DFT results

[DFT-r2SCAN] LiSrSbS3 in P21/c: average QTAIM charge of Li = 0.90 e, average QTAIM charge of Sr = 1.56 e, average QTAIM charge of Sb = 1.16 e, average QTAIM charge of S = -1.21 e